DFT results

formula  space group  case  theory  cleavage energy [meV/Å²]  tensile surface stress averaged over directions [N/m]
SrBi2Se4  R-3m  (0001) surface, ending in Se over Bi  r²SCAN+rVV10  18.3  0.2
triclinic V2P4S13  P-1, no. 2  (10-1) surface, 7 S termination above 2 S  r²SCAN+rVV10  13.0  0.0
Ba2Zn  I4/mmm  (001) surface, ending in Ba over Zn  r²SCAN+rVV10  41.7  0.3
SiTe  Cmc21  (010) surface, ending in Te over Si  r²SCAN+rVV10  20.3  0.1